{"compound": "Ag2AlGaTe4", "space_group": "I-4", "method": "GGA-PBEsol", "longitudinal speed of sound in a polycrystal [km/s]": 3.582, "transverse speed of sound in a polycrystal [km/s]": 1.766, "elastic Debye temperature [K]": 190.2}
{"compound": "zinc-blende ZnSe", "space_group": "F-43m", "system": "-2.4% [001] uniaxial strain", "method": "GGA-PBEsol", "longitudinal speed of sound in a polycrystal [km/s]": 4.423, "transverse speed of sound in a polycrystal [km/s]": 2.300, "elastic Debye temperature [K]": 272.7, "measured": "unstrained ZnSe (F-43m): longitudinal speed of sound 4.37 km/s, transverse speed of sound 2.46 km/s; unstrained ZnSe (sphalerite, F-43m): Debye temperature 278 K (0 K)"}
{"compound": "Al4SbP3", "space_group": "P-43m", "method": "GGA-PBEsol", "longitudinal speed of sound in a polycrystal [km/s]": 6.586, "transverse speed of sound in a polycrystal [km/s]": 3.665, "elastic Debye temperature [K]": 430.7}
{"compound": "Sn3SiO8", "space_group": "Immm", "method": "GGA-PBEsol", "longitudinal speed of sound in a polycrystal [km/s]": 7.127, "transverse speed of sound in a polycrystal [km/s]": 3.756, "elastic Debye temperature [K]": 560.8}